Task: estimate the optB88-vdW//rev-vdW-DF2 result for adsorbed BI$_3$ on Mo(110) with preadsorbed B at 23.2 atoms/nm² (supercell area of 1.12 nm²) (remark: the same calculation in rev-vdW-DF2 missed its lab check on clean surfaces; an adsorbed state may be short-lived).
Answer: adsorption energy ΔE$_{ads}$ (exothermic negative) -1.68 eV

Q: What does optB88-vdW//rev-vdW-DF2 give for SiH$_3$CH$_3$(ads) on CoSi(100) with Co/Si termination (remark: the same calculation in rev-vdW-DF2 missed its lab check)?
A: The adsorption energy ΔE$_{ads}$ (exothermic negative) is -1.11 eV and the formation energy relative to CH$_4$(g), SiH$_4$(g) and H$_2$(g) is -0.87 eV.